Calculated properties

formula	symmetry	theory	result
BaMo2O6	P-31m	r2SCAN	D_calc 5.117 g cm⁻³; mean distance to the closest neighbouring atom 2.049 Å; unit cell dimension a 5.359 Å; lattice parameter c 5.549 Å; average distance d_avg from Mo to the 6 nearest atoms 1.965 Å
PdTa2S4TeSe	Cm	r2SCAN+D3(BJ)	D_calc 7.013 g cm⁻³; mean distance to the closest neighbouring atom 2.444 Å; unit cell dimension a 12.56 Å; lattice constant b 3.316 Å; lattice parameter c 10.05 Å; lattice angle β of the conventional cell 114.6 degrees
ScPd6Pb2	P-62m	r2SCAN	D_calc 11.47 g cm⁻³; mean distance to the closest neighbouring atom 2.698 Å; unit cell dimension a 7.629 Å; lattice parameter c 3.154 Å; average distance d_avg from Pb to the 11 nearest atoms 2.923 Å
ScIrRuAs2	F222	r2SCAN	D_calc 9.653 g cm⁻³; mean distance to the closest neighbouring atom 2.563 Å; average distance d_avg from Ru to the 4 nearest atoms 2.426 Å; average distance d_avg from Ir to the 4 nearest atoms 2.426 Å
CaCdC4N4S4	C2	r2SCAN	D_calc 2.340 g cm⁻³; mean distance to the closest neighbouring atom 1.479 Å; unit cell dimension a 13.99 Å; lattice constant b 5.533 Å; lattice parameter c 7.137 Å; lattice angle β of the conventional cell 98.83 degrees
Ti3InAl4N8	P3m1	PBEsol	D_calc 4.244 g cm⁻³; mean distance to the closest neighbouring atom 1.931 Å; unit cell dimension a 6.374 Å; lattice parameter c 5.320 Å; average distance d_avg from Ti to the 4 nearest atoms 1.981 Å; average distance d_avg from In to the 4 nearest atoms 2.153 Å
Nb2VIr5	Amm2	r2SCAN	D_calc 16.70 g cm⁻³; mean distance to the closest neighbouring atom 2.717 Å; unit cell dimension a 4.465 Å; lattice constant b 5.573 Å; lattice parameter c 9.573 Å; average distance d_avg from V to the 12 nearest atoms 2.761 Å
Ta3WMo4Ru4Pt4	Immm	r2SCAN	D_calc 15.65 g cm⁻³; mean distance to the closest neighbouring atom 2.751 Å; unit cell dimension a 7.817 Å; lattice constant b 7.868 Å; lattice parameter c 7.919 Å; average distance d_avg from W to the 12 nearest atoms 2.758 Å
ZrVCuAgGa4	Pmm2	r2SCAN	D_calc 7.741 g cm⁻³; mean distance to the closest neighbouring atom 2.691 Å; average distance d_avg from Cu to the 12 nearest atoms 2.759 Å; average distance d_avg from Ag to the 12 nearest atoms 2.759 Å
Cs2Rb2OBr2	I4/mmm	HSE06	D_calc 3.640 g cm⁻³; mean distance to the closest neighbouring atom 3.034 Å; unit cell dimension a 5.551 Å; lattice parameter c 18.14 Å; ⟨dNN⟩ for Rb 2.776 Å; ⟨dNN⟩ for Cs 2.767 Å
Si6CSn4Ge	P1	r2SCAN	D_calc 4.481 g cm⁻³; mean distance to the closest neighbouring atom 2.281 Å; unit cell dimension a 5.633 Å; lattice constant b 6.893 Å; lattice parameter c 8.019 Å; average distance d_avg from Ge to the 4 nearest atoms 2.449 Å
Co2Zr2TiGe4	Cm	r2SCAN	D_calc 7.508 g cm⁻³; mean distance to the closest neighbouring atom 2.433 Å; unit cell dimension a 10.11 Å; lattice constant b 3.929 Å; lattice parameter c 7.573 Å; lattice angle β of the conventional cell 110.1 degrees
Ca2LaAg2Al7	R-3m	r2SCAN	D_calc 4.217 g cm⁻³; mean distance to the closest neighbouring atom 2.852 Å; unit cell dimension a 5.632 Å; lattice parameter c 26.82 Å; average distance d_avg from Ca to the 16 nearest atoms 3.354 Å; average distance d_avg from La to the 16 nearest atoms 3.458 Å
Mn6Al2GaB6	C2/m	PBEsol	D_calc 6.411 g cm⁻³; mean distance to the closest neighbouring atom 1.994 Å; unit cell dimension a 6.311 Å; lattice constant b 11.07 Å; lattice parameter c 4.021 Å; lattice angle β of the conventional cell 107.1 degrees
Ti4Co16CuNi3	P-43m	PBEsol	D_calc 8.328 g cm⁻³; mean distance to the closest neighbouring atom 2.414 Å; unit cell dimension a 6.495 Å; average distance d_avg from Cu to the 16 nearest atoms 2.736 Å; average distance d_avg from Ni to the 16 nearest atoms 2.717 Å
Hf2MoWS4Te4	Cm	rev-vdW-DF2	D_calc 7.576 g cm⁻³; mean distance to the closest neighbouring atom 2.590 Å; unit cell dimension a 27.18 Å; lattice constant b 3.494 Å; lattice parameter c 6.034 Å; lattice angle β of the conventional cell 102.7 degrees
BaSrCaTcO6	I-4	PBEsol	D_calc 5.513 g cm⁻³; mean distance to the closest neighbouring atom 2.090 Å; average distance d_avg from Ba to the 12 nearest atoms 2.921 Å; average distance d_avg from Sr to the 12 nearest atoms 2.914 Å
NaLiAl2Se4	I-4	PBEsol	D_calc 3.363 g cm⁻³; mean distance to the closest neighbouring atom 2.473 Å; unit cell dimension a 6.274 Å; lattice parameter c 10.03 Å; average distance d_avg from Li to the 4 nearest atoms 2.636 Å; average distance d_avg from Na to the 4 nearest atoms 2.810 Å
Li3AgPb4Te4F4	I-42m	HSE06	D_calc 7.216 g cm⁻³; mean distance to the closest neighbouring atom 2.671 Å; unit cell dimension a 6.049 Å; lattice parameter c 19.42 Å; average distance d_avg from Ag to the 8 nearest atoms 2.932 Å; average distance d_avg from Li to the 8 nearest atoms 2.905 Å
In3AlAs4	Amm2	r2SCAN	D_calc 5.167 g cm⁻³; mean distance to the closest neighbouring atom 2.549 Å; unit cell dimension a 4.245 Å; lattice constant b 8.487 Å; lattice parameter c 11.97 Å; average distance d_avg from As to the 4 nearest atoms 2.598 Å
Ta2ZnBr2Cl4	C2/m	r2SCAN+D3(BJ)	D_calc 6.221 g cm⁻³; mean distance to the closest neighbouring atom 2.505 Å; unit cell dimension a 14.30 Å; lattice constant b 3.365 Å; lattice parameter c 8.658 Å; lattice angle β of the conventional cell 110.9 degrees
Zr6MnInBi	P-6	PBEsol	D_calc 8.100 g cm⁻³; mean distance to the closest neighbouring atom 2.824 Å; unit cell dimension a 7.902 Å; lattice parameter c 3.510 Å; average distance d_avg from In to the 11 nearest atoms 3.119 Å; average distance d_avg from Bi to the 11 nearest atoms 3.122 Å
CaY2Au2ZnIn3	Imm2	r2SCAN	D_calc 8.285 g cm⁻³; mean distance to the closest neighbouring atom 2.908 Å; unit cell dimension a 7.958 Å; lattice constant b 13.36 Å; lattice parameter c 7.702 Å; average distance d_avg from Zn to the 9 nearest atoms 2.903 Å
IrPt7Ni2	Cm	PBEsol	D_calc 19.67 g cm⁻³; mean distance to the closest neighbouring atom 2.630 Å; unit cell dimension a 21.97 Å; lattice constant b 2.729 Å; lattice parameter c 4.729 Å; lattice angle β of the conventional cell 94.09 degrees